Calculated properties

At the r²SCAN+rVV10//rev-vdW-DF2 level, Ni(tmeda)Cl₂* + Al(CH₃)₃* → Ni(tmeda)Cl* + Al(CH₃)₃Cl* on NiAl(100) (Al-terminated) (tmeda: tetramethylethylenediamine) (remark: the same calculation in rev-vdW-DF2 missed its lab check; the barrier may be far too high, as the path may not begin at the reactant's lowest pose; only an estimate, as no saddle converged) shows an Ea relative to separately adsorbed reactants of 0.38 eV.
According to LAK on r²SCAN geometries, α-Ga₂O₃ (R-3c) with Nb at 6.25% of the Ga positions and a dopant density of 2.6 × 10²¹ /cm³ (regularly spaced neutral dopants, constrained to the pristine r2SCAN cell, no SO coupling) (remark: not checked against measurements; one dopant per cell can't show mixed charge states) has a number of free charge carriers in the host bands per impurity atom of 0.00.
At the ωB97M-V//r²SCAN+rVV10 level, the ligand transfer F* + B(CH3)3 → CH3* + BF(CH3)2, which hands CH3 to a top Al atom (originally bonded to 5 F) on alpha-AlF₃(112̄0) (1.39 nm^2 surface supercell) (remark: not checked against measurements) shows an adsorption energy of the reactant in the initial state, negative when bound of -0.69 eV, an overall reaction energy, separated reactants to separated products of 0.17 eV, a reaction energy with products still adsorbed, relative to the separated reactants of -0.52 eV and a product desorption energy of 0.70 eV.
According to r²SCAN+rVV10, the etch step *TiF + *O + HF(g) + H2O(g) → *TiF-F + *O-H + H2O(g) (HF splitting its H-F bond over TiF and O, with H2O as the proton's relay) on fluorine-terminated (110) face of rutile TiO₂ with 5.2 bridging and 5.2 singly coordinated F per nm² (1.15 nm^2 surface supercell) (remark: not checked against measurements; a higher saddle may lie on the way; sensitive to the slab's thickness; the product is barely a minimum; the saddle covers only a later part of the step; the saddle covers only part of the step; the surface is metastable, as it has a lower form) has an activation energy of the reverse reaction, measured from the adsorbed products of 0.01 eV.